CaMg2Zr3N6 in Fddd was studied in r²SCAN, where its total magnetic moment per atom equals 0.00 μB/atom.
LiMo₃Re₃Te₈ in R3 was studied in r2SCAN+rVV10, where its density equals 8.56 g/cc, its formation energy with respect to competing phases equals 38 meV atom⁻¹ and its cohesive energy (E_coh) equals 4.54 eV/atom.
Within HSE06, InSbO₂F₄ in P2/c is found to have a calculated direct band gap of 3.20 eV and a calculated band gap with SOC of 3.14 eV.
La2Po2O in Ibam was studied in r²SCAN, where its total magnetic moment per atom equals 0.00 μB/atom.